diamond cubic Si, pair made of a C substitutional and an interstitial Cr atom (C_Si–Cr_i), charge 0, spin 2, about Cs symmetry, nucleus: Cr with 1 C at 2.08 Å and 8 Si at 2.39 to 2.95 Å, part of the defect and with the most spin by r2SCAN on HSE06 geometries → net spin on the atom (in its Voronoi cell) 3.469 electrons